DFT results

| formula | symmetry | system | method | ionization potential (IP) [eV] |
|---|---|---|---|---|
| CaTiF6 | C2/m | (100) surface, 4.1 Å film | r2SCAN+rVV10 | 9.4 |
| Cs2SbOF5 | I4mm | (100) surface, 12.6 Å film | DFT-r2SCAN | 6.3 |
| La2SnI2 | No. 164 | 2D form, number of layers: 2 | LAK | 4.6 |
| AgGaTe2 | No. 160 | (11-20) surface, 6.7-Å-thick slab | r2SCAN+SOC | 5.2 |
| Cs3AuGe4 | No. 59 | (100) surface, 10.7-Å-thick slab | vdW-DF3-opt1 | 2.7 |
| InAlSbAs | No. 156 | (11-20) surface, 17.3-Å-thick slab | HISS | 5.4 |
| MgZnTe2 | Pnma | (100) surface, 11.2 Å film | N12-SX | 5.8 |
| PbSnSSe | No. 8 | (010) surface, 18.8-Å-thick slab | vdW-DF2 | 4.8 |
| HgZnTe2 | No. 33 | (100) surface, 11.5-Å-thick slab | DFT-r2SCAN | 5.3 |
| Ge2SeTe | Pmc21 | sheet, 1 layer | DFT (LDA) | 4.6 |
| SrCaCu2As2 | No. 164 | (11-20) surface, 4.2-Å-thick slab | DFT-r2SCAN | 3.7 |
| Ga4AlP3As2 | R3m | (11-20) surface, 3.9 Å film | DFT-PBEsol | 5.5 |